First-principles data

Compound  Symmetry  Case  Theory  Theoretical band gap [eV]
BiCuSrSe₃  P2₁/m  (010) surface, 4.1 Å thick film  r2SCAN  1.61